Simulation summary

isolated neutral H–Hf diatomic system, ΔE = E_pair − ΣE_atom, lowest electronic state identified by scalar-relativistic ωB97M-V (remark: not checked against measurements; lacks spin-orbit coupling, which matters here) => E_int at R = 1 Å 8.698 eV, E_int at R = 1.1 Å 4.594 eV, E_int at R = 1.2 Å 1.848 eV, E_int at R = 1.3 Å 0.008 eV, E_int at R = 1.4 Å -1.204 eV
isolated neutral Ar–Xe diatomic system, ΔE = E_pair − ΣE_atom, lowest electronic state identified by scalar-relativistic r2SCAN (remark: this method missed its lab check on noble gases' repulsion below 80 eV) => E_int at R = 0.25 Å 10014.3 eV, E_int at R = 0.3 Å 6596.9 eV, E_int at R = 0.35 Å 4451.3 eV, E_int at R = 0.4 Å 3131.0 eV, E_int at R = 0.45 Å 2284.7 eV, E_int at R = 0.5 Å 1719.7 eV